Computed values

crystal	symmetry	method	result
Ba2AgAu3Zn4	P-4m2	r2SCAN	Ba 5p orbital occupancy per atom 6.0; Ba 5p-band center vs. EF (occupied states) -13.83 eV; Ag 4d orbital occupancy per atom 9.9; Ag 4d-band center vs. EF (occupied states) -5.10 eV; Au 5d orbital occupancy per atom 9.8; Au 5d-band center vs. EF (occupied states) -4.74 eV
Cu2GaAlTe4	I-4	r²SCAN+rVV10	Cu 3d orbital occupancy per atom 9.8; Cu 3d-band center vs. VBM (occupied states) -2.28 eV; Ga 4s orbital occupancy per atom 1.2; Ga 4s-band center vs. VBM (occupied states) -7.47 eV; Ga 4p orbital occupancy per atom 1.9; Al 3p orbital occupancy per atom 1.8
Pt2Ga	Pmma	r2SCAN	Pt 5d orbital occupancy per atom 9.0; Pt 5d-band center vs. EF (occupied states) -3.56 eV; Ga 4s orbital occupancy per atom 1.2; Ga 4s-band center vs. EF (occupied states) -7.47 eV; Ga 4p orbital occupancy per atom 2.1; Ga 4p-band center vs. EF (occupied states) -5.03 eV
BaTaS3	Pm-3m	r2SCAN	Ba 5p orbital occupancy per atom 6.0; Ba 5p-band center vs. EF (occupied states) -13.97 eV; Ta 5d orbital occupancy per atom 3.9; S 3p orbital occupancy per atom 4.9; S 3p-band center vs. EF (occupied states) -4.06 eV
Ni7SbAs2	I4/mmm	r2SCAN	Ni 3d orbital occupancy per atom 8.9; Ni 3d-band center vs. EF (occupied states) -2.09 eV; Sb 5s orbital occupancy per atom 1.6; Sb 5s-band center vs. EF (occupied states) -11.17 eV; Sb 5p orbital occupancy per atom 3.7; Sb 5p-band center vs. EF (occupied states) -5.28 eV
SrBiSb	Cmcm	r²SCAN+rVV10	Bi 6s orbital occupancy per atom 1.9; Bi 6s-band center vs. EF (occupied states) -10.58 eV; Bi 6p orbital occupancy per atom 3.6; Bi 6p-band center vs. EF (occupied states) -2.10 eV; Sb 5s orbital occupancy per atom 1.8; Sb 5s-band center vs. EF (occupied states) -9.40 eV
La3PtAl3Ge2	P-62m	r2SCAN	Al 3p orbital occupancy per atom 2.0; Al 3p-band center vs. EF (occupied states) -3.19 eV; Ge 4s orbital occupancy per atom 1.3; Ge 4s-band center vs. EF (occupied states) -8.47 eV; Ge 4p orbital occupancy per atom 2.8; Ge 4p-band center vs. EF (occupied states) -2.36 eV
Sc2FeAl4Si2	I4/mmm	r2SCAN	Si 3p orbital occupancy per atom 3.2; Si 3p-band center vs. EF (occupied states) -3.01 eV